* α-cristobalite SiO2(101) with 4.9 F per nm², ligand transfer F* + SiBr(CH3)3 → Br* + SiF(CH3)3, which hands Br to a top Si atom (originally bonded to 3 O and 1 F), 1.63 nm² cell: r2SCAN+rVV10 change in zero-point energy from the adsorbed state to the transition state -0.01 eV, change in zero-point energy from the separated reactants to the transition state 0.01 eV, change in zero-point energy on adsorption, before reaction 0.03 eV, difference in zero-point vibrational energy between the separated products and the separated reactants -0.02 eV